We ran DFT (PBEsol) on the ordered Cd₀.₅Zn₀.₅Te (010) surface (Cm, No. 8) (d_slab = 11.1 Å) and found that its calculated min. direct gap is 1.474 eV.